Computed values

gas-phase reaction Hf(CH3)2Cp2 + Si(O)(OSiH3)2 → Hf(OSi(CH3)(OSiH3)2)(CH3)Cp2, second reactant: a molecular model of a silanone, which is an Si=O; surface modeled: silica by PW6B95-D3(BJ)//ωB97X-D3(BJ) (remark: not checked against measurements) -> molar reaction enthalpy Δ$_{r}$H at T = 298 K -399.4 kJ/mol
gas-phase reaction Al(CH$_{3}$)$_{2}$Cl + HCOOH → Al(HCOO)(CH$_{3}$)$_{2}$ + HCl by PW6B95-D3(BJ)//ωB97X-D3(BJ) -> molar reaction enthalpy Δ$_{r}$H at T = 298 K -39.5 kJ/mol
gas-phase reaction CoCl$_{2}$ + N$_{2}$H$_{4}$ → Co(NH$_{2}$NH)Cl + HCl by ωB97M-V//ωB97X-D3(BJ) (remark: this method missed its lab check on transition metals' reaction enthalpies) -> molar reaction enthalpy Δ$_{r}$H at T = 298 K 67.9 kJ/mol, ΔG of reaction at 100 °C and 1 bar 64.0 kJ/mol, ΔG of reaction at 200 °C and 1 bar 62.8 kJ/mol, ΔG of reaction at 300 °C and 1 bar 61.4 kJ/mol, ΔG of reaction at 400 °C and 1 bar 59.9 kJ/mol
the gas-phase reaction Al(CH3CH(CH2)CH3)I2 → Al(CH3CHCH2)I2 + CH3 by r2SCAN+rVV10//PBE0-D3(BJ) (remark: not checked against measurements) -> enthalpy change for the reaction at 298 K 288.3 kJ/mol
gas-phase silyl group transfer between TiI4 and SiHCl3 producing Ti(SiCl3)I3 and HI by CCSD(T)//ωB97X-D3(BJ) (remark: not checked against measurements) -> molar reaction enthalpy Δ$_{r}$H at T = 298 K 153.8 kJ/mol
gas-phase ligand exchange via proton transfer Al(CH$_{3}$)$_{3}$ + CH$_{3}$CH(CH$_{3}$)OH → Al(CH$_{3}$CH(CH$_{3}$)O)(CH$_{3}$)$_{2}$ + CH$_{4}$ by ωB97M-V//ωB97X-D3(BJ) -> molar reaction enthalpy Δ$_{r}$H at T = 298 K -146.7 kJ/mol, ΔG of reaction at 100 °C and 1 bar -137.3 kJ/mol, ΔG of reaction at 200 °C and 1 bar -134.0 kJ/mol, ΔG of reaction at 300 °C and 1 bar -130.5 kJ/mol, ΔG of reaction at 400 °C and 1 bar -126.9 kJ/mol
gas-phase ligand-exchange reaction TaI$_{5}$ + SiH$_{2}$Cl$_{2}$ → TaClI$_{4}$ + SiH$_{2}$ClI by PBE0-D3(BJ)//ωB97X-D3(BJ) (remark: not checked against measurements) -> molar reaction enthalpy Δ$_{r}$H at T = 298 K 1.0 kJ/mol
gas-phase reaction AlMe2Cl + HF → AlMeFCl + CH4 by r2SCAN-D4//PBE0-D3(BJ) -> ΔH(298 K) of reaction -185.7 kJ/mol
gas-phase reaction Mg(NHMe)2 → MgH(NHMe) + HN=CH2 by ωB97M(2)//PBE0-D3(BJ) (remark: not checked against measurements) -> ΔH(298 K) of reaction 146.2 kJ/mol
gas-phase oxidative addition Pt(acac)2 + SiH4 → PtH(SiH3)(acac)2, acac: acetylacetonate by r2SCAN-D4//ωB97X-D3(BJ) (remark: the same calculation in ωB97M-V missed its lab check on transition metals' reaction enthalpies) -> molar reaction enthalpy Δ$_{r}$H at T = 298 K -53.8 kJ/mol
the gas-phase reaction TiF4 → TiF3 + F by ωB97M(2)//PBE0-D3(BJ) -> enthalpy change for the reaction at 298 K 553.0 kJ/mol
gas-phase ligand-exchange reaction SiH$_{2}$Cl$_{2}$ + Zn(C$_{2}$H$_{5}$)$_{2}$ → SiH$_{2}$ClCH$_{2}$CH$_{3}$ + Zn(C$_{2}$H$_{5}$)Cl by CCSD(T)//ωB97X-D3(BJ) (remark: not checked against measurements) -> molar reaction enthalpy Δ$_{r}$H at T = 298 K -78.8 kJ/mol